monoclinic PbSe$_{2}$Te$_{2}$Zn$_{3}$ (Pm, no. 6) by DD-r2SCANH → computed band-gap energy 1.96 eV